DFT results

Compound, Symmetry, System, Method, Remark, Result
CsCl-type ruthenium aluminide, -, Cr replacing Ru (Cr_Ru), DFT-PBEsol, not checked against measurements, ΔEf at a hydrostatic volume change ΔV/V0 = -1.5% 19 meV; ΔEf at a hydrostatic volume change ΔV/V0 = +1.5% -22 meV; ΔEf at -2% biaxial strain in the (001) plane 5 meV; ΔEf at +2% biaxial strain in the (001) plane -46 meV; change in defect formation energy at -1% strain under uniaxial stress along [100] 3 meV; change in defect formation energy at +1% strain under uniaxial stress along [100] -7 meV
vacuum-separated Hf0.5Zr0.5O2 (110) slab containing 4 cation planes and constructed from the nonpolar orthorhombic structure (space group Pbcn), -, "indices in the a, b, c = 5.0, 5.7, 5.2 Å setting, Hf/Zr alternating plane by plane, adsorbate-free", r2SCAN+rVV10, not checked against measurements, "average net cation charge from Bader analysis in cation layer 1 from the surface, mean of both surfaces 2.63 e; average net cation charge from Bader analysis in cation layer 2 from the surface, mean of both surfaces 2.68 e"
gallium nitride (GaN), -, "interstitial Fe (Fe_i), charge +2, spin 2, about Cs symmetry, nucleus: Ga with 4 N at 1.93 to 1.98 Å, 4.06 Å from the atom with the most spin, mean of 2 alike", r2SCAN on HSE06 geometries, -, ⁶⁹Ga quadrupolar coupling constant CQ 16.8 MHz; site spin magnetisation (Voronoi-cell integration) 0.014 electrons
amorphous SiOCN with 11% H (modelled as Si40O40N18C10H14), -, "one He atom, at one cell's bottleneck, in a ring of 7 Si, 2 N and 5 O atoms, centred 1.76 Å from the nearest atom of the undisturbed glass, closest contact He to O 2.18 Å", PBE0-D3(BJ) on r2SCAN+rVV10 geometries, not checked against measurements; the glass is a bond-switching model, "permeation barrier (highest point on the lowest-barrier path through the glass, relative to the free gas) 0.62 eV; energy barrier for diffusion along the easiest path through the glass (highest point minus lowest-energy site) 0.66 eV"
pristine Mo(110), -, "MoCl5 adsorbed on a full inhibitor layer of 1-hexyne (bound by BuCCH → C6H9* + ½ H2; 5.9 per nm²), less one molecule per cell,, 1.54 nm² surface unit cell", transition-state theory on optB88-vdW//r2SCAN+rVV10, "not checked against measurements; it binds more strongly between the inhibitors; the adsorbed precursor is ionized, so this holds only at about one per cell; with estimated vibrations", molecular desorption activation energy from the local Arrhenius slope at 400 °C 1.20 eV; log10 k_des (k_des in s⁻¹) for desorption of the intact molecule at 250 °C 5.2; log10 k_des (k_des in s⁻¹) for desorption of the intact molecule at 400 °C 7.8; log10 k_des (k_des in s⁻¹) for desorption of the intact molecule at 550 °C 9.5
gaseous Ta(NEt2)2, -, name: bis(diethylamido)tantalum, r2SCAN-D4//ωB97X-D3(BJ), -, ΔEel(doublet → quartet) 0.09 eV
an isolated pair of neutral Ar and Au atoms, -, "lowest electronic state found, classical scattering by the repulsive part of the potential, by centre-of-mass energy", scalar-relativistic MP2, not checked against measurements, MTCS at 100 eV 4.34 Å²; MTCS at 300 eV 2.71 Å²; MTCS at 1000 eV 1.50 Å²
H_i in low-density a-InGaZnO4 (ρ = 5.53 g/cm³), -, "structure 1, 168 atoms per cell, EF = EC, μ = ½E(H2)", DFT-r2SCAN, "a learned potential made the glass; the activation energy is too high, to judge by measurements", "sum of the lowest formation energy and the long-range migration barrier, charge +1 0.26 eV"
gas-phase reaction GeMe3(NHEt) → GeMe3 + NHEt, -, -, r2SCAN-D4//PBE0-D3(BJ), not checked against measurements, reaction enthalpy for bond cleavage at 298 K 314.4 kJ/mol
hydroxylated α-Al2O3(0001) surface with 15.3 bridging OH groups per nm², -, "band of the bend of OH bonded to two Al (the 3rd highest in wavenumber of 3 such; one mode per cell) at the reacting site after the step O-H* + Hf(OMe)4 → O-Hf(OMe)3* + MeOH, 1.4 nm² supercell", r2SCAN+rVV10, not checked against measurements; the product may have lower forms, infrared intensity per cell for polarization perpendicular to the surface 69 km/mol
otherwise H-covered Ge(110), -, "band of the Si-H stretch of SiH3 bonded to Ge (one mode per cell) at the reacting site before the step SiH3* → SiH* + H2(g) (at two bonded surface atoms (Ge-SiH3 and Ge-H)), 1.4 nm² cell", rev-vdW-DF2, -, average length of the stretching bonds 1.491 Å
gas-phase bond fission of MoCl2(OH) yielding MoCl(OH) + Cl, -, -, r2SCAN-D4//ωB97X-D3(BJ), not checked against measurements, BDE at 0 K 4.23 eV
"polar orthorhombic Hf0.5Zr0.5O2 whose cation sites are 6.25% Al and 6.25% Sc, with 3.12% of the O sites vacant to compensate", -, "fully relaxed, single Hf14Zr14Al2Sc2O62 SQS", r2SCAN+rVV10, a more distorted form of the stress-free polar phase is lower, "tr(ε^S)/3 (static, relative) 25.8; static k value along the long a-axis at fixed strain 21.0; ε22^S (static) 24.9; polar-axis (c) static dielectric constant, strain-clamped 31.3"
reaction RhCp(CO)2* + H* → Rh(CO)2* + CpH* on Rh(111) precovered with 12.7 H per nm², -, 1.57 nm² surface supercell, r2SCAN+rVV10//rev-vdW-DF2, "the same calculation in rev-vdW-DF2 missed its lab check on clean surfaces' barriers; the barrier may be too high, as the path starts above the reactants' lowest state; no saddle was found on the path; the slab's lower magnetic state isn't used", energy barrier of the proposed pathway from the isolated adsorbed reactants 2.73 eV
IrIn2, "Fddd, #70", "crystal structure from r²SCAN, cell edges a, b, c in order of increasing length", DFT-PBEsol, -, G/A (ballistic) across (111) 0.556 ×10¹⁵ S/m²
amorphous SiO2 with 4.1 Si-CH3 groups/nm², -, "C atom (in a molecule with no bond to the surface; bonded to 2 C and Si) of intact adsorbed SiPh(OMe)3, adsorbate coverage of 0.69 per nm²", PBEsol ΔSCF on r2SCAN+rVV10 geometries, "its lab check passed, but had no case like this; one small patch, and a learned potential made the glass", C 1s XPS binding energy referred to the vacuum level of the surface before adsorption and calibrated to a single measured peak 288.84 eV
pristine Ru(0001), -, "reaction Mo(cht)(CO)3 → Mo(cht)(CO)2* + CO* (Mo(cht)(CO)3 = tricarbonyl(cycloheptatriene)molybdenum), 1.01 nm² surface unit cell, gas-phase pressure of 10 Pa", transition-state theory on rev-vdW-DF2//r2SCAN+rVV10, this method missed its lab check on sticking probabilities; a higher saddle may lie on the way; a lower path may exist; the adsorbed molecule has a nearly broken bond, log10(k/s⁻¹) from the adsorbed state at 250 °C 6.6
Al2O3 on In3GaZn2O8 (both amorphous), -, mean line of the regular O atoms inside the amorphous Al2O3 in a stack, r2SCAN ΔSCF on HSE06 geometries, one small model of the interface; includes this model's interface dipole, "O 1s core-electron binding energy (CEBE) relative to Ev of amorphous In3GaZn2O8, after one-point calibration to experiment 529.58 eV"
silicon (Si), -, "B–Pt complex (B_Si–Pt_Si), charge 0, spin 1/2, about C3v symmetry, nucleus: Si with 3 Si at 2.37 to 2.39 Å and 1 Pt at 2.38 Å, 3.9 Å from the atom with the most spin, mean of 3 alike", r2SCAN on HSE06 geometries, the isotropic part lacks core polarization, isotropic hyperfine interaction with the ²⁹Si nucleus -15.0 MHz; axial spin-dipolar term b of the ²⁹Si A-tensor (A∥ = a_iso + 2b) -2.88 MHz
amorphous Si3N4 with 4.3 NH2 and 4.3 NH per 100 Å² of surface, -, "reaction Ru(C6H6)(chd) → Ru(C6H6)* + chd (Ru(C6H6)(chd) = (benzene)(1,3-cyclohexadiene)ruthenium) at a full inhibitor layer of acetylacetone (enol) (bound by Hacac + NH2* → C5H7O2* + NH3; 3.4 per nm²), 1.16 nm² surface unit cell", HSE06-D3(BJ)//r2SCAN+rVV10, "not checked against measurements; a structure isn't fully relaxed; from a constrained structure, not a true saddle; its edge-sharing tetrahedra may be unusually reactive; one patch of a glass that a learned potential made; other bonds change too; the slab has a lower form", "transition-state energy relative to the separated reactants 6.96 eV; activation energy Ea referenced to the adsorbed state 7.60 eV; ΔE‡ shift of the TS level by the inhibitor (inhibited − uninhibited, best site on each) 5.29 eV"
"Si0.5Ge0.5(100)-(2×1), with one H on each dimer atom, after replacing 0.8 H per nm² by Cl", -, 1.23 nm² cell, r2SCAN+rVV10, one random arrangement of the alloy, number of severed backbonds in the slab cell 0.0
wurtzite GaN co-doped with Mg (8.33% of cation sites) and Ti (8.33% of cation sites), -, "fully relaxed, single Ga40Mg4Ti4N48 SQS", r2SCAN+rVV10, -, volume per cation site 23.00 Å^3; axial ratio 1.615; ū (cell-averaged internal parameter) 0.3790
CHF2CF2⁺ → H⁺ + C2F4 in the gas phase, -, "parent molecule: 1,1,2,2-tetrafluoroethyl radical", ωB97M-V//ωB97X-D3(BJ), not checked against measurements, reaction energy for dissociation at 0 K 6.75 eV
gas-phase reaction ZnMe(NCO) → ZnMe + NCO, -, -, CCSD(T)//PBE0-D3(BJ), not checked against measurements, reaction enthalpy for bond cleavage at 298 K 460.1 kJ/mol
bismuth-doped Si3Ge (P-4m2) containing 7.5×10²⁰ cm⁻³ of substitutional Bi_Ge (6.25% of that sublattice), -, "non-SOC calculation, ordered alloy host at its undoped r2SCAN lattice constants, periodic neutral impurity array", HSE06 on r2SCAN geometries, this method missed its lab check, calculated change in Eg with doping (host-like valence edge to host-like conduction edge) -0.226 eV
Ti substituting for one Pd atom in the first layer of the Pd(100) surface, -, -, rev-vdW-DF2, this method missed its lab check on pure metals, Ti_Pd defect formation energy with chemical potentials from solid Ti and solid Pd -2.63 eV; energy of segregation from the corresponding site 3.9 Å deep to this site (negative if favorable) 0.73 eV
Sr2Pd3P3, "Immm, #71", "crystal structure from r²SCAN, cell edges a, b, c in order of increasing length", r2SCAN + spin-orbit coupling, -, ⟨vF⟩ 5.38 ×10⁵ m/s
amorphous phase of In-Ga-Zn-O with 1:4:1 cation stoichiometry, -, "In atom (neighbours O at 2.09, 2.09, 2.14, 2.25 and 2.41 Å; nearest metal Ga at 3.13 Å; 4.89 Å from the defect) at an O vacancy (charge +1; the missing O was bonded to 3 Ga; nearest metals Ga at 1.8 Å, Ga at 2.0 Å, Ga at 2.2 Å, Zn at 2.9 Å and Ga at 2.9 Å)", HSE06 on r2SCAN geometries, not checked against measurements; a learned potential made the glass; it may ionize in a larger cell; this method's Ga and In couplings were 30 to 70% too small in two measured radicals; the isotropic part lacks core polarization; this form is never the stable one in HSE06, ¹¹⁵In Fermi contact hyperfine coupling 77.0 MHz; principal ¹¹⁵In hyperfine coupling constant of least magnitude 76.0 MHz; A_mid(¹¹⁵In) (hyperfine principal value of intermediate magnitude) 76.0 MHz; strongest principal hyperfine coupling to the indium-115 nucleus 78.0 MHz
adsorbed (CH3)3CNH2 on Al-terminated Al3Ta(110), -, -, rev-vdW-DF2, this method missed its lab check, "ΔE_ads (negative for stable adsorption) -1.17 eV; formation energy taking CH4(g), NH3(g) and H2(g) as reference states 1.43 eV"
InAl7N8, Cm, "Er on Al's site, an ordered alloy, on the 2a site with 4 N neighbours at a mean 1.91 Å", DFT-r2SCAN, -, erbium Bader net charge at a total defect charge of 0 1.90 e
gaseous Si3H8, -, name: trisilane, binary-encounter-Bethe (BEB) theory on Hartree-Fock orbitals with an ωB97M-V threshold, not checked against measurements, maximum total electron-impact ionization cross section 12.9 Å²; position of the maximum in the electron ionisation cross-section 59 eV
bare Ir(111), -, "surface Ir atom (bonded to 9 Ir, and to C of the adsorbate; 0.1 Å above the adsorbate-free surface's top heavy atom) beside intact adsorbed Ru(EtCp)2, coverage 0.98 per nm²", r2SCAN ΔSCF on r2SCAN+rVV10 geometries, "its lab check passed, but had no case like this; partly dissociated, with a bond stretched by over 18%; at best metastable, as a reacted form is lower", iridium 4f7/2 electron binding energy below the Fermi level after calibration against a single experimental peak 60.67 eV; ΔEB(Ir 4f7/2) relative to the substrate line -0.14 eV; Ir 4f7/2 initial-state shift vs. the substrate line -0.31 eV; ΔBE_final(Ir 4f7/2) vs. substrate peak 0.17 eV